Computed values

Crystal	Space group	System	Functional	Remark	Result
tetragonal WSi2	I4/mmm	-2.25% uniaxial strain along [100], other dimensions held	PBE	-	density of states within about 0.2 eV of the Fermi level 0.100 states/eV per atom; energy relative to the unstrained cell 9.559 meV/atom; uniaxial stress, positive in tension -10.12 GPa
SnReSe4	P-6m2	on the lattice of SnReS4	r2SCAN+rVV10	-	density of states within about 0.2 eV of the Fermi level 0.633 states/eV per atom
TaAl	P4/mmm	in the VAl lattice	r2SCAN	-	density of states within about 0.2 eV of the Fermi level 0.309 states/eV per atom
FeSi	P213	in the RuSi lattice	RPBE	-	density of states within about 0.2 eV of the Fermi level 0.893 states/eV per atom; spin polarisation near the Fermi level -75.64 %; largest spin moment on one atom 1.217 μB
Ta3Al5	P4/mmm	-	PBE	doubtful	density of states within about 0.2 eV of the Fermi level 0.404 states/eV per atom
Pt3PdGeSi3	Pm	at p = 16 GPa	PBE	-	density of states within about 0.2 eV of the Fermi level 0.229 states/eV per atom
W2C	P-31m	+2.4% biaxial strain in the (10-10) plane, other dimensions held	PBEsol	-	density of states within about 0.2 eV of the Fermi level 0.610 states/eV per atom; energy relative to the unstrained cell 34.77 meV/atom; mean in-plane stress, positive in tension 17.79 GPa
Ta5Al2C3	R-3m	-	r2SCAN	-	density of states within about 0.2 eV of the Fermi level 0.166 states/eV per atom
Pm	Fm-3m	-	optB88-vdW	-	density of states within about 0.2 eV of the Fermi level 1.383 states/eV per atom; mean Fermi velocity 4.509 10⁵ m/s; shear modulus (Hill average) 21.25 GPa; Young's modulus (Hill average) 54.72 GPa; elastic constant C11 59.35 GPa; elastic constant C12 34.67 GPa
MoReSe4	P-6m2	at p = 1.5 GPa	SCAN	-	density of states within about 0.2 eV of the Fermi level 0.513 states/eV per atom
TiPdSi4	Amm2	in the TiNiSi4 lattice	PBE	-	density of states within about 0.2 eV of the Fermi level 0.558 states/eV per atom
ZrRuSi	P-62m	at p = 6 GPa	r2SCAN	doubtful	density of states within about 0.2 eV of the Fermi level 0.398 states/eV per atom